{"compound": "TiHf2B6", "space_group": "P6/mmm", "method": "DFT (r2SCAN)", "ρ_calc [g/cm3]": 9.151, "average nearest-neighbour interatomic distance [Å]": 2.004, "lattice parameter along the a axis [Å]": 5.369, "c lattice constant [Å]": 3.414, "average of the 12 shortest interatomic distances from the Ti site [Å]": 2.459}
{"compound": "rhombohedral Hg5S3Te2", "space_group": "R3m", "method": "DFT (r2SCAN)", "ρ_calc [g/cm3]": 7.591, "average nearest-neighbour interatomic distance [Å]": 2.638, "lattice parameter along the a axis [Å]": 4.371, "c lattice constant [Å]": 53.71, "average of the 4 shortest interatomic distances from the Hg site [Å]": 2.686}
{"compound": "Rb2LiSb", "space_group": "Cmcm", "method": "hybrid DFT (HSE06)", "ρ_calc [g/cm3]": 3.138, "average nearest-neighbour interatomic distance [Å]": 3.201, "lattice parameter along the a axis [Å]": 11.09, "b-axis lattice constant [Å]": 8.783, "c lattice constant [Å]": 6.513, "mean nearest-neighbour (NN) distance of antimony for a coordination number of 2 [Å]": 2.682}
{"compound": "Mg5Co", "space_group": "P4/mmm", "method": "DFT (r2SCAN)", "ρ_calc [g/cm3]": 2.622, "average nearest-neighbour interatomic distance [Å]": 2.868, "lattice parameter along the a axis [Å]": 3.171, "c lattice constant [Å]": 11.37, "average of the 8 shortest interatomic distances from the Co site [Å]": 2.633}
{"compound": "monoclinic Ta2Nb4Mo5W", "space_group": "Cm", "method": "DFT (r2SCAN)", "ρ_calc [g/cm3]": 11.60, "average nearest-neighbour interatomic distance [Å]": 2.762, "lattice parameter along the a axis [Å]": 5.626, "b-axis lattice constant [Å]": 8.997, "c lattice constant [Å]": 8.371, "β (conventional cell) [°]": 109.2}
{"compound": "orthorhombic ZrPt2In", "space_group": "Pmmm", "method": "DFT (r2SCAN)", "ρ_calc [g/cm3]": 13.36, "average nearest-neighbour interatomic distance [Å]": 2.859, "lattice parameter along the a axis [Å]": 3.402, "b-axis lattice constant [Å]": 3.405, "c lattice constant [Å]": 6.397, "average of the 12 shortest interatomic distances from the Pt site [Å]": 3.026}
{"compound": "MgGe2O5", "space_group": "Cmcm", "method": "DFT (r2SCAN)", "ρ_calc [g/cm3]": 4.900, "average nearest-neighbour interatomic distance [Å]": 1.857, "lattice parameter along the a axis [Å]": 3.602, "b-axis lattice constant [Å]": 9.675, "c lattice constant [Å]": 9.706, "average of the 6 shortest interatomic distances from the Ge site [Å]": 1.919}
{"compound": "Ti5Pb", "space_group": "Cmmm", "method": "DFT (PBEsol)", "ρ_calc [g/cm3]": 6.996, "average nearest-neighbour interatomic distance [Å]": 2.830, "lattice parameter along the a axis [Å]": 4.051, "b-axis lattice constant [Å]": 13.05, "c lattice constant [Å]": 4.009, "average Ti-site bond length (first coordination sphere) [Å]": 2.979}
{"compound": "La2Ni2SiP", "space_group": "P-6m2", "method": "DFT (r2SCAN)", "ρ_calc [g/cm3]": 6.327, "average nearest-neighbour interatomic distance [Å]": 2.592, "lattice parameter along the a axis [Å]": 4.033, "c lattice constant [Å]": 8.466, "average of the 3 shortest interatomic distances from the Si site [Å]": 2.328}
{"compound": "monoclinic CsKLi2Sn2S4", "space_group": "Cm", "method": "DFT (r2SCAN)", "ρ_calc [g/cm3]": 3.261, "average nearest-neighbour interatomic distance [Å]": 2.629, "lattice parameter along the a axis [Å]": 15.66, "b-axis lattice constant [Å]": 4.010, "c lattice constant [Å]": 9.398, "β (conventional cell) [°]": 107.9}
{"compound": "tetragonal BaSrGa2", "space_group": "P4/mmm", "method": "DFT (r2SCAN)", "ρ_calc [g/cm3]": 4.788, "average nearest-neighbour interatomic distance [Å]": 3.345, "lattice parameter along the a axis [Å]": 4.038, "c lattice constant [Å]": 7.750, "average of the 14 shortest interatomic distances from the Ga site [Å]": 3.685}
{"compound": "monoclinic BeCd3Te3S", "space_group": "Cm", "method": "DFT (r2SCAN)", "ρ_calc [g/cm3]": 5.458, "average nearest-neighbour interatomic distance [Å]": 2.431, "lattice parameter along the a axis [Å]": 8.670, "b-axis lattice constant [Å]": 8.776, "c lattice constant [Å]": 7.397, "β (conventional cell) [°]": 124.6}
{"compound": "tetragonal Ba2SrSiO5", "space_group": "I4/mcm", "method": "DFT (r2SCAN)", "ρ_calc [g/cm3]": 5.398, "average nearest-neighbour interatomic distance [Å]": 2.100, "lattice parameter along the a axis [Å]": 7.202, "c lattice constant [Å]": 11.16, "mean nearest-neighbour (NN) distance of barium for a coordination number of 8 [Å]": 2.781, "mean nearest-neighbour (NN) distance of strontium for a coordination number of 8 [Å]": 2.935}
{"compound": "trigonal CsGeAs", "space_group": "P3m1", "method": "DFT (r2SCAN)", "ρ_calc [g/cm3]": 4.955, "average nearest-neighbour interatomic distance [Å]": 2.919, "lattice parameter along the a axis [Å]": 4.025, "c lattice constant [Å]": 6.699, "average of the 6 shortest interatomic distances from the Cs site [Å]": 3.620}
{"compound": "hexagonal TiAuAl", "space_group": "P-6m2", "method": "DFT (r2SCAN)", "ρ_calc [g/cm3]": 9.099, "average nearest-neighbour interatomic distance [Å]": 2.655, "lattice parameter along the a axis [Å]": 4.357, "c lattice constant [Å]": 3.018, "average of the 14 shortest interatomic distances from the Ti site [Å]": 2.945}
{"compound": "hexagonal zirconium nickel stannide", "space_group": "P63mc", "experiment": "ZrNiSn (MgAgAs type, F-43m): density = 7.81 g/cm³ (X-ray density, X-ray powder diffraction)", "method": "DFT (r2SCAN)", "ρ_calc [g/cm3]": 8.046, "average nearest-neighbour interatomic distance [Å]": 2.631, "lattice parameter along the a axis [Å]": 4.310, "c lattice constant [Å]": 6.893, "average of the 7 shortest interatomic distances from the Ni site [Å]": 2.645}
{"compound": "monoclinic CdZn3SeTe2S", "space_group": "Pm", "method": "hybrid DFT (HSE06)", "ρ_calc [g/cm3]": 5.268, "average nearest-neighbour interatomic distance [Å]": 2.489, "lattice parameter along the a axis [Å]": 7.296, "b-axis lattice constant [Å]": 4.215, "c lattice constant [Å]": 7.340, "β (conventional cell) [°]": 109.5}
{"compound": "Ti3IrPdIn3", "space_group": "P-6", "method": "DFT (r2SCAN)", "ρ_calc [g/cm3]": 9.111, "average nearest-neighbour interatomic distance [Å]": 2.714, "lattice parameter along the a axis [Å]": 7.343, "c lattice constant [Å]": 3.070, "average of the 11 shortest interatomic distances from the Pd site [Å]": 2.840}
{"compound": "rhombohedral ZnHg3S3Se", "space_group": "R3m", "method": "DFT (PBEsol)", "ρ_calc [g/cm3]": 7.083, "average nearest-neighbour interatomic distance [Å]": 2.471, "lattice parameter along the a axis [Å]": 4.098, "c lattice constant [Å]": 40.73, "average of the 4 shortest interatomic distances from the Zn site [Å]": 2.411}
{"compound": "trigonal Al3As2Bi", "space_group": "P3m1", "method": "DFT (PBEsol)", "ρ_calc [g/cm3]": 4.749, "average nearest-neighbour interatomic distance [Å]": 2.503, "lattice parameter along the a axis [Å]": 4.162, "c lattice constant [Å]": 10.25, "average of the 4 shortest interatomic distances from the Bi site [Å]": 2.665}
{"compound": "CsFeF6", "space_group": "R-3m", "method": "hybrid DFT (HSE06)", "ρ_calc [g/cm3]": 3.423, "average nearest-neighbour interatomic distance [Å]": 1.925, "lattice parameter along the a axis [Å]": 7.971, "c lattice constant [Å]": 8.007, "average of the 6 shortest interatomic distances from the Fe site [Å]": 1.743}
{"compound": "tetragonal Ta3Li2", "space_group": "I4/mmm", "method": "DFT (r2SCAN)", "ρ_calc [g/cm3]": 10.52, "average nearest-neighbour interatomic distance [Å]": 2.764, "lattice parameter along the a axis [Å]": 3.344, "c lattice constant [Å]": 15.71, "average of the 14 shortest interatomic distances from the Li site [Å]": 3.043}
{"compound": "tetragonal Ta3S2", "space_group": "I4/mmm", "method": "r2SCAN+D3(BJ)", "ρ_calc [g/cm3]": 11.88, "average nearest-neighbour interatomic distance [Å]": 2.569, "lattice parameter along the a axis [Å]": 3.305, "c lattice constant [Å]": 15.53, "average Ta-site bond length (first coordination sphere) [Å]": 2.894}
{"compound": "hexagonal Zr3CuGa5", "space_group": "P-62m", "method": "DFT (r2SCAN)", "ρ_calc [g/cm3]": 7.421, "average nearest-neighbour interatomic distance [Å]": 2.603, "lattice parameter along the a axis [Å]": 6.758, "c lattice constant [Å]": 3.880, "average of the 9 shortest interatomic distances from the Cu site [Å]": 2.599}
{"compound": "hexagonal Zn3Ru", "space_group": "P63/mmc", "method": "DFT (PBEsol)", "ρ_calc [g/cm3]": 9.323, "average nearest-neighbour interatomic distance [Å]": 2.621, "lattice parameter along the a axis [Å]": 5.322, "c lattice constant [Å]": 4.317, "average of the 12 shortest interatomic distances from the Zn site [Å]": 2.658}
{"compound": "tetragonal AgAu2In", "space_group": "P4/mmm", "method": "DFT (r2SCAN)", "ρ_calc [g/cm3]": 13.88, "average nearest-neighbour interatomic distance [Å]": 2.910, "mean nearest-neighbour (NN) distance of silver for a coordination number of 12 [Å]": 2.977, "mean nearest-neighbour (NN) distance of gold for a coordination number of 12 [Å]": 2.977}
{"compound": "rhombohedral CaPtAl2", "space_group": "R3m", "method": "DFT (r2SCAN)", "ρ_calc [g/cm3]": 5.596, "average nearest-neighbour interatomic distance [Å]": 2.647, "lattice parameter along the a axis [Å]": 4.329, "c lattice constant [Å]": 15.86, "average of the 11 shortest interatomic distances from the Ca site [Å]": 3.269}
{"compound": "zinc blende cadmium(II) telluride", "system": "-2% biaxial strain parallel to (110)", "experiment": "unstrained CdTe (cubic, F-43m): density = 5.86 g/cm³", "method": "DFT (r2SCAN)", "ρ_calc [g/cm3]": 5.774, "average nearest-neighbour interatomic distance [Å]": 2.814, "shortest Te nearest-neighbour distance [Å]": 2.814, "d_max from Te to its first coordination shell [Å]": 2.828, "strain along the (110) plane normal [%]": 1.936}
{"compound": "Ag2ZnGa2", "space_group": "P-3m1", "method": "DFT (r2SCAN)", "ρ_calc [g/cm3]": 7.797, "average nearest-neighbour interatomic distance [Å]": 2.591, "lattice parameter along the a axis [Å]": 4.444, "c lattice constant [Å]": 5.238, "average of the 11 shortest interatomic distances from the Ag site [Å]": 2.784}
{"compound": "tetragonal Zn2SnGeP4", "space_group": "I-4", "method": "hybrid DFT (HSE06)", "ρ_calc [g/cm3]": 4.318, "average nearest-neighbour interatomic distance [Å]": 2.374, "lattice parameter along the a axis [Å]": 5.571, "c lattice constant [Å]": 11.05, "mean nearest-neighbour (NN) distance of zinc for a coordination number of 4 [Å]": 2.393}
{"compound": "tetragonal WMo2", "space_group": "P4/nmm", "method": "DFT (r2SCAN)", "ρ_calc [g/cm3]": 13.23, "average nearest-neighbour interatomic distance [Å]": 2.731, "lattice parameter along the a axis [Å]": 3.156, "c lattice constant [Å]": 9.474, "average of the 14 shortest interatomic distances from the W site [Å]": 2.918}
{"compound": "CsRbZn2Bi2", "space_group": "P4mm", "method": "DFT (r2SCAN)", "ρ_calc [g/cm3]": 6.080, "average nearest-neighbour interatomic distance [Å]": 3.160, "lattice parameter along the a axis [Å]": 4.883, "c lattice constant [Å]": 8.788, "average of the 4 shortest interatomic distances from the Zn site [Å]": 2.886}